Simulation summary

crystal; system; method; remark; ΔE_removal at the most favorable site found, with any ligands drawn from the surface [eV]
reconstructed clean β-Ga2O3(010) surface after replacement of 5.1 O atoms per nm² with 2 F each; removal of one surface atom as GaF3(g), 1.37 nm² cell; r²SCAN+rVV10; "not checked against measurements; a rebuilt layer, which a real surface needn't reach; an upper bound"; 5.07
clean Mo(100) surface after uptake of 20.2 F atoms/nm²; removal of one surface atom as MoF4(g), 0.79 nm² cell; rev-vdW-DF2//r²SCAN+rVV10; "not checked against measurements; a rebuilt layer, which a real surface needn't reach; an upper bound; r2SCAN+rVV10's magnetism here may be an artefact"; 1.95
clean Ru(0001) surface after uptake of 7.9 O atoms/nm²; removal of one surface atom as RuO4(g), 0.76 nm² cell; RPBE//r²SCAN+rVV10; "not checked against measurements; an upper bound"; 6.68
initially bare Al(111), after adsorbing 1.2 N per nm²; removal of one surface atom as Al(g), 0.83 nm² cell; RPBE//r²SCAN+rVV10; "not checked against measurements; a rebuilt layer, which a real surface needn't reach; an upper bound"; 3.79
initially adsorbate-free monoclinic HfO2(001) (restructured, HF uptake of 17.1 molecules nm⁻²); removal of one surface atom as H2O(g), 1.05 nm² cell; RPBE//r²SCAN+rVV10; "not checked against measurements; a rebuilt layer, which a real surface needn't reach; an upper bound"; 0.42
initially clean Si(100)-p(2×2) with buckled dimers after adsorption of 10.2 H atoms per nm²; removal of one surface atom as SiH4(g), 1.18 nm² cell; r²SCAN+rVV10; "not checked against measurements; a rebuilt layer, which a real surface needn't reach; an upper bound"; 3.90
initially adsorbate-free monoclinic ZrO2(-111) after uptake of 5.3 HBr per nm²; removal of one surface atom as ZrBr4(g), 1.33 nm² cell; RPBE//r²SCAN+rVV10; "not checked against measurements; a rebuilt layer, which a real surface needn't reach; an upper bound"; 2.67
HCl-modified α-Al2O3(0001) (15.3 molecules/nm² adsorbed on the bare surface); removal of one surface atom as AlCl3(g), 1.37 nm² cell; RPBE//r²SCAN+rVV10; "not checked against measurements; a rebuilt layer, which a real surface needn't reach; an upper bound"; -1.26
HF-treated amorphous InGaZnO4 (bare before treatment, 1.7 HF/nm² adsorbed); removal of one surface atom as H2O(g), 1.16 nm² cell; r²SCAN+rVV10; "not checked against measurements; a rebuilt layer, which a real surface needn't reach; an upper bound; one patch of a glass that a learned potential made"; 2.86
O-adsorbed monolayer MoS2 at a coverage of 2.9 O nm⁻²; removal of one surface atom as SO2(g), 1.40 nm² cell; rev-vdW-DF2//r²SCAN+rVV10; "not checked against measurements; an upper bound; this coverage is unstable against its neighbours, or a lower structure was missed"; 1.05
clean Cu(110) surface after uptake of 1.4 I atoms/nm²; removal of one surface atom as CuI(g), 0.72 nm² cell; rev-vdW-DF2//r²SCAN+rVV10; "not checked against measurements; an upper bound"; 3.88
initially bare CoSi2(111), ending in a Si-Co-Si trilayer, after adsorbing 8.2 H per nm²; removal of one surface atom as Co(g), 1.10 nm² cell; RPBE//r²SCAN+rVV10; "not checked against measurements; an upper bound"; 6.27
clean Ni(100) surface after uptake of 1.0 H atoms/nm²; removal of one surface atom as Ni(g), 0.96 nm² cell; r²SCAN+rVV10; "not checked against measurements; an upper bound"; 5.40
Si0.5Ge0.5(100)-(2×1), with one H on each dimer atom, after adsorbing 13.1 O per nm²; removal of one surface atom as GeH(g), 1.23 nm² cell; r²SCAN+rVV10; "not checked against measurements; a rebuilt layer, which a real surface needn't reach; an upper bound; one random arrangement of the alloy"; 3.50
clean Rh(100) surface after uptake of 3.5 O atoms/nm²; removal of one surface atom as Rh(g), 1.15 nm² cell; RPBE//r²SCAN+rVV10; "not checked against measurements; an upper bound"; 5.19
F-adsorbed TiN(100) (θ = 2.8 F/nm², initially adsorbate-free surface); removal of one surface atom as TiF(g), 0.71 nm² cell; r²SCAN+rVV10; "not checked against measurements; an upper bound"; 7.67